Simulation summary

compound  method  remark  result
GaN(100) (F4̄3m)/HgCdTe₂(001) (P4̄m2) [zincblende (100)] interface  r2SCAN+rVV10  -  work of separation 1.81 J/m²; shortest distance across 2.10 Å; interface dipole 2.44 eV
PaIr₃(110) (Pm3̄m)/SrCuAs(101̄2) (P6₃/mmc) interface  r2SCAN+rVV10  this method failed a lab check: work of separation  work of separation 2.90 J/m²
a-Nb₀.₇Pr₀.₃O₁.₆N₀.₄/GaN heterojunction  r2SCAN with hybrid band edges  a learned potential made the glass; this method failed a lab check: barrier for electrons; 4f levels left out  electron barrier 0.724 eV
GaAs-on-Ge(110) heterojunction  r²SCAN  -  valence band offset (GaAs less Ge) -0.52 eV; conduction band offset (GaAs less Ge) 0.06 eV
C2/m Ga4GeO8(20-1) on 6H SiC(10-10)  r2SCAN+rVV10 with HSE06 band edges  -  valence offset (film less substrate) -2.66 eV; conduction offset (film less substrate) -1.32 eV
film of AgInSe₂(101) (I4̄2d) on AuBr(001) (P4₂/ncm)  r2SCAN+rVV10 with HSE06 band edges  -  valence offset (film less substrate) 0.09 eV; conduction offset (film less substrate) -1.53 eV
Zn(0001) on Si3N4(10−10) (β-silicon nitride structure)  r2SCAN+rVV10 with HSE06 band edges  -  electron barrier 3.85 eV
Sn(100)/Ti-ended Ti₂AlC(0001) interface  r2SCAN+rVV10  -  spacing 2.33 Å
BaPd(010) (Cmcm)/KN₃(112) (I4/mcm) interface  r2SCAN+rVV10  this method failed a lab check: work of separation  work of separation 0.33 J/m²
Cu₃Al(001) (Pmmn)/NdS(100) (Fm3̄m) interface  r2SCAN+rVV10  -  work of separation 1.94 J/m²; shortest distance across 2.40 Å; contact potential 2.39 eV
Pd(001)/bixbyite-structured In₂O₃(110) interface  r2SCAN+rVV10  this method failed a lab check: a work of adhesion's change between two substrates  work of separation 1.73 J/m²; work of adhesion (at most twice the metal's surface energy) 1.73 J/m²; contact angle 100 degrees
CoSi₂(111) (Fm3̄m)/HfC(100) (Fm3̄m) interface  r2SCAN+rVV10  -  work of separation 2.63 J/m²; shortest distance across 1.91 Å; contact potential 1.01 eV
PtSi contact to Si(111), with segregated La  r²SCAN  -  interface energy 0.23 J/m²
a-MgSrO₂/4H-SiC heterojunction  r2SCAN with hybrid band edges  a learned potential made the glass  hole barrier 2.223 eV
film of Si(110) (Fd3̄m) on Ga₂AsP(100) (P4̄m2) [zincblende (110)], lattice match 3  HSE06  this method missed its lab check  valence offset (film less substrate) 0.06 eV; conduction offset (film less substrate) -0.58 eV
NiSb(101̄0) (P6₃/mmc)/Sb₂S₃(101) (Pnma) interface  r2SCAN+rVV10  -  shortest distance across 2.18 Å; interface dipole -0.11 eV